{"compound": "orthorhombic Al4OsFe", "space_group": "Pmc21", "method": "PBEsol+DMFT", "largest screened d-shell local moment in the paramagnetic phase [Bohr magnetons]": 0.485, "largest instantaneous d-shell magnetic moment [Bohr magnetons]": 1.734, "QP mass enhancement": 1.447}
{"compound": "tetragonal AlRu3Ti2", "space_group": "P4/mmm", "system": "(110) slab, 8.6 Å thick", "method": "PBEsol+DMFT", "largest screened d-shell local moment in the paramagnetic phase [Bohr magnetons]": 0.123, "largest instantaneous d-shell magnetic moment [Bohr magnetons]": 1.563, "QP mass enhancement": 1.136}
{"compound": "tetragonal Al2CuCo3", "space_group": "P4mm", "method": "PBEsol+DMFT", "largest screened d-shell local moment in the paramagnetic phase [Bohr magnetons]": 0.702, "largest instantaneous d-shell magnetic moment [Bohr magnetons]": 1.521, "QP mass enhancement": 2.160}
{"compound": "tetragonal NiSc2Li", "space_group": "P4/mmm", "method": "PBEsol+DMFT", "largest screened d-shell local moment in the paramagnetic phase [Bohr magnetons]": 0.070, "largest instantaneous d-shell magnetic moment [Bohr magnetons]": 1.038, "QP mass enhancement": 1.069}